Computed values

a Si dangling bond (backed by three Si) near the interface of HfO2/SiO2 on Si(001), 0.6 Å into the Si from interface 4, the lower (001) face of Si against SiO2, total charge 0, reaction: Si• + NH3 → Si-NH2 + H
functional: LC-ωPBE + transition-state theory with a kT/h prefactor
remark: one path at one site in one model; the bonds that change differ from those named; the released atom ends up bonded, not free; the products have a lower arrangement; not checked against measurements
log10(k_reverse [s⁻¹]) at 125 °C, incl. ZPE: 6.1
log10(k_reverse [s⁻¹]) at 400 °C, incl. ZPE: 9.1

an O vacancy near the interface of amorphous Al2O3 on amorphous InGa3Zn2O8, 1.2 Å into the amorphous Al2O3 from interface 1, total charge 0, reaction: the O vacancy + H2 → 2 H on its cations
functional: HISS + transition-state theory with a kT/h prefactor
remark: one path at one site in one model; the products have a lower arrangement; not checked against measurements
log10(k_reverse [s⁻¹]) at 125 °C, incl. ZPE: 0.2
log10(k_reverse [s⁻¹]) at 400 °C, incl. ZPE: 5.6

a regular O atom near the interface of amorphous HfO2 on amorphous In2O3, 1.0 Å into the amorphous HfO2 from interface 1, total charge +1, reaction: O-H → H on another O, sought towards the channel's middle
functional: r2SCAN + transition-state theory with a kT/h prefactor
remark: one path at one site in one model; not checked against measurements
log10(k_reverse [s⁻¹]) at 125 °C, incl. ZPE: 7.5
log10(k_reverse [s⁻¹]) at 400 °C, incl. ZPE: 9.9